amorphous oxide of In and Ga in the atomic ratio 1:5, O atom (neighbours Ga at 1.81 Å (which has 4 O), Ga at 2.03 Å (6 O), Ga at 2.05 Å (5 O), Ga at 2.19 Å (5 O); 2.34 Å from the defect) at an O vacancy (charge +2; the missing O was bonded to 3 Ga; nearest metals Ga at 2.1 Å, Ga at 2.5 Å, Ga at 2.8 Å, Ga at 3.1 Å and Ga at 3.2 Å), 1 eV smearing, energy calibration from the experimental ZnO peak position by r2SCAN with half a core hole (remark: not checked against measurements; a learned potential made the glass) => O K-edge σ_abs at peak 1 of 2 1.09 Mb, X-ray absorption cross-section σ at the 2nd of 2 O K-edge peaks 1.11 Mb
low-density amorphous InGaZnO4 (5.24 g/cm³), O atom (neighbours Ga at 1.82 Å (which has 4 O), Zn at 1.88 Å (4 O), In at 2.16 Å (5 O)), quenched sample no. 7, free of defects, convolved with a 1 eV broadening function, energies calibrated on the observed peak of ZnO by r2SCAN with a full core hole (remark: not checked against measurements; a learned potential made the glass) => O K-edge σ_abs at peak 1 of 2 1.29 Mb, X-ray absorption cross-section σ at the 2nd of 2 O K-edge peaks 0.87 Mb
amorphous In-Ga oxide (In:Ga = 3:1), O atom (neighbours Ga at 1.85 Å (which has 5 O), In at 2.11 Å (6 O), In at 2.21 Å (7 O), In at 2.26 Å (5 O)), defect-free, quenched sample 8, 1 eV broadening, energy scale calibrated to ZnO's measured peak by LAK with a full core hole on r2SCAN geometries (remark: not checked against measurements; a learned potential made the glass) => O K-edge σ_abs at peak 1 of 3 1.12 Mb, X-ray absorption cross-section σ at the 2nd of 3 O K-edge peaks 0.84 Mb, O K-edge XANES peak cross-section (peak 3 of 3) 0.63 Mb
amorphous oxide of In and Zn in the atomic ratio 1:5, O atom (neighbours Zn at 1.97 Å (which has 4 O), Zn at 1.98 Å (4 O), Zn at 2.00 Å (3 O), In at 2.14 Å (5 O); 3.66 Å from the defect) at an O vacancy (charge 0; the missing O was bonded to 1 In and 3 Zn; nearest metals Zn at 1.6 Å, Zn at 1.7 Å, In at 2.2 Å, Zn at 2.6 Å and Zn at 3.1 Å), 1 eV smearing, energy calibration from the experimental ZnO peak position by LAK with a full core hole on r2SCAN geometries (remark: not checked against measurements; a learned potential made the glass) => O K-edge σ_abs at peak 1 of 4 0.77 Mb, X-ray absorption cross-section σ at the 2nd of 4 O K-edge peaks 0.87 Mb, O K-edge XANES peak cross-section (peak 3 of 4) 0.52 Mb, O K-edge absorption cross section at the 4th of 4 peaks 0.57 Mb
amorphous oxide of Ga and Zn in the atomic ratio 5:1, O atom (neighbours Ga at 1.82 Å (which has 4 O), Ga at 1.84 Å (4 O), Zn at 2.00 Å (3 O)), quenched sample no. 6, free of defects, convolved with a 1 eV broadening function, energies calibrated on the observed peak of ZnO by LAK with a full core hole on r2SCAN geometries (remark: not checked against measurements; a learned potential made the glass) => O K-edge σ_abs at peak 1 of 3 1.33 Mb, X-ray absorption cross-section σ at the 2nd of 3 O K-edge peaks 0.99 Mb, O K-edge XANES peak cross-section (peak 3 of 3) 0.48 Mb
a-InGaZnO (In:Ga:Zn = 10:1:1), O atom (of a hydroxyl; neighbours In at 2.25 Å (which has 6 O), In at 2.27 Å (6 O), In at 2.28 Å (6 O); H at 0.983 Å; 0.98 Å from the defect) at interstitial H (charge +1; as a hydroxyl; nearest metals In at 2.8 Å, In at 2.9 Å, In at 2.9 Å, In at 3.0 Å and In at 3.0 Å), 1 eV smearing, energy calibration from the experimental ZnO peak position by r2SCAN with half a core hole (remark: not checked against measurements; a learned potential made the glass; includes a lasting rearrangement of the glass) => O K-edge σ_abs at peak 1 of 3 0.80 Mb, X-ray absorption cross-section σ at the 2nd of 3 O K-edge peaks 1.19 Mb, O K-edge XANES peak cross-section (peak 3 of 3) 0.75 Mb
amorphous oxide of Ga and Zn in the atomic ratio 1:1, mean spectrum of 8 random O atoms, quenched sample no. 4, free of defects, convolved with a 1 eV broadening function, energies calibrated on the observed peak of ZnO by LAK with a full core hole on r2SCAN geometries (remark: not checked against measurements; a learned potential made the glass) => O K-edge peak absorption cross section (single peak) 1.00 Mb
amorphous oxide of In and Ga in the atomic ratio 2:1, O atom (neighbours Ga at 2.01 Å (which has 6 O), In at 2.07 Å (6 O), In at 2.11 Å (6 O)), quenched sample no. 3, free of defects, convolved with a 1 eV broadening function, energies calibrated on the observed peak of ZnO by LAK with a full core hole on r2SCAN geometries (remark: not checked against measurements; a learned potential made the glass) => O K-edge σ_abs at peak 1 of 2 0.76 Mb, X-ray absorption cross-section σ at the 2nd of 2 O K-edge peaks 0.89 Mb
a-InGaZnO (In:Ga:Zn = 1:4:1), O atom (neighbours Ga at 1.85 Å (which has 4 O), Ga at 1.95 Å (5 O), In at 2.10 Å (5 O); 2.66 Å from the defect) at an O vacancy (charge 0; the missing O was bonded to 3 In and 1 Ga; nearest metals Ga at 1.6 Å, In at 1.8 Å, In at 2.6 Å, In at 2.7 Å and Ga at 3.2 Å), 1 eV smearing, energy calibration from the experimental ZnO peak position by r2SCAN with half a core hole (remark: not checked against measurements; a learned potential made the glass) => O K-edge σ_abs at peak 1 of 3 1.08 Mb, X-ray absorption cross-section σ at the 2nd of 3 O K-edge peaks 0.86 Mb, O K-edge XANES peak cross-section (peak 3 of 3) 0.81 Mb
amorphous oxide of In and Zn in the atomic ratio 5:1, O atom (neighbours Zn at 2.01 Å (which has 4 O), In at 2.04 Å (6 O), Zn at 2.07 Å (4 O), In at 2.11 Å (6 O)), quenched sample no. 6, free of defects, convolved with a 1 eV broadening function, energies calibrated on the observed peak of ZnO by r2SCAN with half a core hole (remark: not checked against measurements; a learned potential made the glass) => O K-edge σ_abs at peak 1 of 2 0.88 Mb, X-ray absorption cross-section σ at the 2nd of 2 O K-edge peaks 1.07 Mb
a-InGaZnO (In:Ga:Zn = 2:3:1), O atom (neighbours Ga at 1.88 Å (which has 4 O), In at 2.05 Å (5 O), In at 2.36 Å (7 O), In at 2.44 Å (6 O); 2.31 Å from the defect) at an O vacancy (charge +2; the missing O was bonded to 3 In and 1 Ga; nearest metals In at 2.4 Å, In at 2.4 Å, In at 2.5 Å, Ga at 2.6 Å and Ga at 2.6 Å), 1 eV smearing, energy calibration from the experimental ZnO peak position by LAK with a full core hole on r2SCAN geometries (remark: not checked against measurements; a learned potential made the glass; includes a lasting rearrangement of the glass) => O K-edge σ_abs at peak 1 of 4 1.17 Mb, X-ray absorption cross-section σ at the 2nd of 4 O K-edge peaks 0.83 Mb, O K-edge XANES peak cross-section (peak 3 of 4) 0.66 Mb, O K-edge absorption cross section at the 4th of 4 peaks 0.39 Mb
amorphous In-Zn oxide (In:Zn = 2:1), O atom (neighbours Zn at 2.00 Å (which has 4 O), Zn at 2.01 Å (4 O), In at 2.15 Å (6 O), Zn at 2.20 Å (5 O)), defect-free, quenched sample 2, 1 eV broadening, energy scale calibrated to ZnO's measured peak by LAK with a full core hole on r2SCAN geometries (remark: not checked against measurements; a learned potential made the glass) => O K-edge σ_abs at peak 1 of 4 1.07 Mb, X-ray absorption cross-section σ at the 2nd of 4 O K-edge peaks 0.74 Mb, O K-edge XANES peak cross-section (peak 3 of 4) 0.50 Mb, O K-edge absorption cross section at the 4th of 4 peaks 0.38 Mb
amorphous In-Ga-Zn oxide (In:Ga:Zn = 3:1:1), O atom (of a hydroxyl; neighbours Zn at 1.98 Å (which has 4 O), In at 2.10 Å (5 O); H at 0.973 Å; 0.97 Å from the defect) at interstitial H (charge +1; as a hydroxyl; nearest metals Zn at 2.4 Å, In at 2.6 Å, In at 2.7 Å, In at 2.8 Å and In at 3.4 Å), 1 eV broadening, energy scale calibrated to ZnO's measured peak by r2SCAN with half a core hole (remark: not checked against measurements; a learned potential made the glass) => O K-edge peak absorption cross section (single peak) 1.38 Mb
a-InGaZnO (In:Ga:Zn = 1:1:2), O atom (neighbours Zn at 1.95 Å (which has 4 O), Ga at 1.98 Å (5 O), Zn at 2.08 Å (4 O), In at 2.48 Å (6 O)), quenched sample no. 6, free of defects, convolved with a 1 eV broadening function, energies calibrated on the observed peak of ZnO by r2SCAN with half a core hole (remark: not checked against measurements; a learned potential made the glass) => O K-edge σ_abs at peak 1 of 2 1.25 Mb, X-ray absorption cross-section σ at the 2nd of 2 O K-edge peaks 0.47 Mb
amorphous oxide of In and Zn in the atomic ratio 1:2, O atom (neighbours In at 2.04 Å (which has 5 O), Zn at 2.07 Å (5 O), In at 2.09 Å (6 O)), quenched sample no. 1, free of defects, convolved with a 1 eV broadening function, energies calibrated on the observed peak of ZnO by r2SCAN with a full core hole (remark: not checked against measurements; a learned potential made the glass) => O K-edge σ_abs at peak 1 of 3 0.78 Mb, X-ray absorption cross-section σ at the 2nd of 3 O K-edge peaks 0.72 Mb, O K-edge XANES peak cross-section (peak 3 of 3) 0.56 Mb
amorphous In-Ga-Zn oxide (In:Ga:Zn = 3:1:2), O atom (neighbours Ga at 1.82 Å (which has 4 O), Ga at 1.85 Å (4 O), In at 2.17 Å (5 O)), defect-free, quenched sample 5, 1 eV broadening, energy scale calibrated to ZnO's measured peak by r2SCAN with half a core hole (remark: not checked against measurements; a learned potential made the glass) => O K-edge σ_abs at peak 1 of 2 1.22 Mb, X-ray absorption cross-section σ at the 2nd of 2 O K-edge peaks 0.41 Mb
a-InGaZnO (In:Ga:Zn = 3:2:1), O atom (neighbours Ga at 1.83 Å (which has 4 O), Zn at 2.12 Å (5 O), In at 2.19 Å (5 O), Zn at 2.21 Å (5 O)), quenched sample no. 8, free of defects, convolved with a 1 eV broadening function, energies calibrated on the observed peak of ZnO by r2SCAN with half a core hole (remark: not checked against measurements; a learned potential made the glass) => O K-edge σ_abs at peak 1 of 2 1.38 Mb, X-ray absorption cross-section σ at the 2nd of 2 O K-edge peaks 0.57 Mb
amorphous Ga-Zn oxide (Ga:Zn = 1:5), O atom (neighbours Zn at 1.93 Å (which has 3 O), Zn at 1.94 Å (4 O), Zn at 1.95 Å (4 O), Zn at 2.15 Å (4 O)), defect-free, quenched sample 5, 1 eV broadening, energy scale calibrated to ZnO's measured peak by r2SCAN with half a core hole (remark: not checked against measurements; a learned potential made the glass) => O K-edge σ_abs at peak 1 of 3 1.04 Mb, X-ray absorption cross-section σ at the 2nd of 3 O K-edge peaks 0.96 Mb, O K-edge XANES peak cross-section (peak 3 of 3) 0.73 Mb
amorphous oxide of Ga and Zn in the atomic ratio 2:1, O atom (neighbours Ga at 1.83 Å (which has 3 O), Ga at 1.98 Å (5 O), Ga at 2.07 Å (5 O); 2.87 Å from the defect) at an O vacancy (charge 0; the missing O was bonded to 2 Ga and 1 Zn; nearest metals Ga at 1.5 Å, Ga at 1.6 Å, Zn at 1.6 Å, Zn at 3.7 Å and Ga at 3.8 Å), 1 eV smearing, energy calibration from the experimental ZnO peak position by LAK with a full core hole on r2SCAN geometries (remark: not checked against measurements; a learned potential made the glass) => O K-edge σ_abs at peak 1 of 2 0.76 Mb, X-ray absorption cross-section σ at the 2nd of 2 O K-edge peaks 1.03 Mb
amorphous In2O3, O atom (neighbours In at 2.00 Å (which has 4 O), In at 2.13 Å (6 O), In at 2.14 Å (6 O); 2.74 Å from the defect) at an O vacancy (charge +2; the missing O was bonded to 4 In; nearest metals In at 2.3 Å, In at 2.5 Å, In at 2.5 Å, In at 2.7 Å and In at 3.7 Å), 1 eV broadening, energy scale calibrated to ZnO's measured peak by r2SCAN with a full core hole (remark: not checked against measurements; a learned potential made the glass) => O K-edge σ_abs at peak 1 of 4 0.99 Mb, X-ray absorption cross-section σ at the 2nd of 4 O K-edge peaks 0.54 Mb, O K-edge XANES peak cross-section (peak 3 of 4) 0.50 Mb, O K-edge absorption cross section at the 4th of 4 peaks 0.44 Mb
amorphous In-Ga-Zn oxide (In:Ga:Zn = 1:3:6), mean spectrum of 64 random O atoms, defect-free, 1 eV broadening, energy scale calibrated to ZnO's measured peak by LAK with a full core hole on r2SCAN geometries (remark: not checked against measurements; a learned potential made the glass) => O K-edge peak absorption cross section (single peak) 0.96 Mb
a-InGaZnO (In:Ga:Zn = 2:2:1), O atom (neighbours In at 2.02 Å (which has 5 O), In at 2.11 Å (6 O), In at 2.15 Å (6 O)), quenched sample no. 8, free of defects, convolved with a 1 eV broadening function, energies calibrated on the observed peak of ZnO by LAK with a full core hole on r2SCAN geometries (remark: not checked against measurements; a learned potential made the glass) => O K-edge σ_abs at peak 1 of 3 1.01 Mb, X-ray absorption cross-section σ at the 2nd of 3 O K-edge peaks 0.71 Mb, O K-edge XANES peak cross-section (peak 3 of 3) 0.40 Mb
a-InGaZnO (In:Ga:Zn = 1:1:4), mean spectrum of 48 random O atoms, without defects, with a broadening of 1 eV, energy calibration based on the measured peak position of ZnO by r2SCAN with half a core hole (remark: not checked against measurements; a learned potential made the glass) => O K-edge peak absorption cross section (single peak) 1.06 Mb
amorphous In-Ga-Zn oxide (In:Ga:Zn = 4:1:1), O atom (neighbours In at 2.15 Å (which has 6 O), In at 2.18 Å (6 O), Zn at 2.20 Å (5 O), In at 2.24 Å (6 O)), defect-free, quenched sample 6, 1 eV broadening, energy scale calibrated to ZnO's measured peak by LAK with a full core hole on r2SCAN geometries (remark: not checked against measurements; a learned potential made the glass) => O K-edge σ_abs at peak 1 of 2 1.41 Mb, X-ray absorption cross-section σ at the 2nd of 2 O K-edge peaks 0.78 Mb